DFT results

- tetragonal Zr2InGa2 in P4/mbm, neutral In on the Ga site (In_Ga), 30-atom cell, from the pure elements: HSE (remark: doubtful: it includes the strain energy of another functional's geometry) formation energy 1.16 eV
- tetragonal Ti4Al5 in I4/mmm, neutral interstitial He atom (He_i), 27-atom cell, Al-rich: r²SCAN formation energy 2.42 eV
- triclinic MgPb3Sn2Te6 in P-1, neutral Pb vacancy (V_Pb) (site 2 of 2), 36-atom cell, from the pure elements: PET-OMat-S (machine-learned potential) formation energy 0.98 eV
- trigonal NaCaYF6 in P3, neutral F interstitial (F_i), 27-atom cell, from the pure elements: r²SCAN (remark: doubtful: it includes the strain energy of another functional's geometry) formation energy 0.84 eV
- Nb2AlSb3 in P-4m2, neutral He interstitial, 24-atom cell, from the pure elements: HSE (remark: doubtful: it includes the strain energy of another functional's geometry) formation energy 2.71 eV
- tetragonal FeAl3Si2 in I4cm, neutral Fe vacancy (V_Fe), 24-atom cell, from the pure elements: mBEEF formation energy 2.75 eV
- tetragonal TaNb14Mo in P4/mmm, neutral Nb vacancy (V_Nb) (site 4 of 5), 32-atom cell, from the pure elements: r²SCAN formation energy 2.57 eV
- tetragonal MoNi6Al in P4/mmm, neutral Mo on the Al site (Mo_Al), 32-atom cell, from the pure elements: GGA-PBEsol formation energy 2.74 eV